DFT results

| crystal | symmetry | functional | orbital moment mL of the most magnetic atom calculated with r²SCAN [μB] |
|---|---|---|---|
| Br1 Gd1 S1 | Pmmn, no. 59 | r2SCAN with spin-orbit coupling in second variation | 0.014 |